1. individual Cu ad-atom on Cu(111) whose topmost layer has one in four atoms replaced by W: r²SCAN+rVV10 (remark: this method missed its lab check on metal adatoms; the added element's arrangement is assumed) energy of adsorption from the free atom (negative for stable adsorption) -3.379 eV
2. a single Mo adatom on Mo(110) under 1.5% of biaxial tension: DFT-PBEsol (remark: the same calculation in r2SCAN+rVV10 missed its lab check on metal adatoms) energy of adsorption from the free atom (negative for stable adsorption) -5.945 eV